{"formula": "IF7", "sg": "Aea2", "xc": "r2SCAN+rVV10", "theoretical minimum direct band gap with spin-orbit coupling [eV]": 2.77}
{"formula": "BaCuF₅", "sg": "Immm", "xc": "r2SCAN meta-GGA", "effective hole mass parallel to a [m_0]": 0.73}
{"formula": "HfNiGe", "sg": "Pnma", "xc": "r2SCAN meta-GGA", "g(E_F) [per eV per atom]": 0.12}
{"formula": "Sr₂Pt₄BiSb₃", "sg": "P4̄m2", "case": "121Sb Mössbauer spectroscopy", "xc": "r2SCAN meta-GGA", "average isomer shift relative to InSb [mm/s]": 0.95}